Computed values

When La2Co4GaAl (space group P-3m1) is calculated with DFT (r2SCAN), the La 5d projected DOS at the Fermi level (states/eV per La atom) is 0.71, the La 4f projected DOS at the Fermi level (states/eV per La atom) is 0.059, the Co 3d projected DOS at the Fermi level (states/eV per Co atom) is 0.54, the Ga 4s projected DOS at the Fermi level (states/eV per Ga atom) is 0.019, the Ga 4p projected DOS at the Fermi level (states/eV per Ga atom) is 0.23 and the Al 3p projected DOS at the Fermi level (states/eV per Al atom) is 0.27.

When YCo2SnC (space group Cmcm) is calculated with DFT (r2SCAN), the ε2^inter(0.5 eV) is 19, the ε2^inter(0.75 eV) is 22, the ε2^inter(1 eV) is 30, the ε2^inter(1.25 eV) is 27, the ε2^inter(1.5 eV) is 22 and the ε2^inter(2 eV) is 19.

When Mg5Al2 (space group Ibam) is calculated with DFT (r2SCAN), the enthalpy of formation is 0.0 eV per atom.

We ran DFT (r2SCAN) on SrNiZn2Ga (space group P4/mmm) and found that its electronic density of states at the Fermi level N(EF) is 0.59 per eV per atom.